{"formula": "free-standing (111)-cut slab of CaF₂-type CeO₂ (Fm-3m) containing 5 cation planes", "case": "in-plane lattice relaxed, with areas as cut, bare", "xc": "r2SCAN+rVV10", "remark": "not checked against measurements", "minimum principal in-plane strain vs. the bulk lattice (tensile > 0) [%]": -1.62, "first principal in-plane strain ε_I vs. bulk (positive = tensile) [%]": -1.61, "energy released on relaxing the in-plane lattice parameters [meV per cation]": 19.3}